When the aqueous cleavage of the Si-O bond of Si(OH)F2-OSiH3 (a cluster model of SiO2) by HF2⁻ (6 further explicit waters, etchant at 1 mol/L, an alternative to the lowest path found, associative path) is calculated with LC-ωPBE-D3(BJ)/SMD//B3LYP-D4 (remark: this method missed its lab check), the Gibbs energy barrier at 25 °C (largest rise from the reactants or any minimum reached first) is 34.6 kJ/mol.
When a Ga atom (with a share of the trapped electrons; neighbours O at 1.88, 1.89 and 1.96 Å; nearest metal Zn at 2.46 Å; 2.29 Å from the defect) at interstitial H (charge -1; as a hydroxyl; nearest metals Ga at 2.3 Å, Zn at 2.3 Å, Zn at 2.4 Å, Zn at 2.6 Å and Zn at 2.7 Å) in non-crystalline Ga-Zn oxide of metal composition Ga:Zn = 1:2 is calculated with DFT-r2SCAN (remark: not checked against measurements; a learned potential made the glass; metals trap two of the electrons, and in HSE06 such forms are almost never as stable as charge +1; includes a lasting rearrangement of the glass; without the cell's charged background, about 0.2 eV higher per unit of positive charge; with the core hole its sign may differ), the initial-state Ga 1s binding-energy shift (relative to its element's mean in the defect-free film) is -0.19 eV and the initial-state Ga 1s binding-energy shift (relative to the same atom without the defect) is -0.28 eV.
When AlHCl2(a) → AlHCl(a) + Cl(a) on the Ir(111) facet is calculated with harmonic transition-state theory on RPBE//rev-vdW-DF2 (remark: a bond is so stretched that an adsorbate may be little more than its pieces), the log10 of the forward rate constant in s⁻¹ (200 °C) is 8.8, the log10 of the forward rate constant in s⁻¹ (300 °C) is 9.5, the log10 of the forward rate constant in s⁻¹ (400 °C) is 10.0 and the log10 of the backward rate constant in s⁻¹ (300 °C, per site at unit coverages) is 11.0.
When the reaction [C4H9S]* + HfCl4 → Cl* + [C4H9S]HfCl3 at a full inhibitor layer of butanethiol (bound by BuSH + OH* → C4H9S* + H2O; 5.7 per nm²), less one molecule per cell, on wurtzite CoO(0001) with 5.7 bridging OH per nm² (a model of native cobalt oxide) (1.40 nm² cell, gas at 10 Pa) is calculated with transition-state theory on rev-vdW-DF2//r2SCAN+rVV10 (remark: not checked against measurements; from a constrained structure, not a true saddle; the constraint may raise the top; the products lie above the transition state; this method nearly closes the oxide's gap; with estimated vibrations), the log10 of the rate constant of the reaction from the adsorbed state in s⁻¹ (250 °C) is 0.0.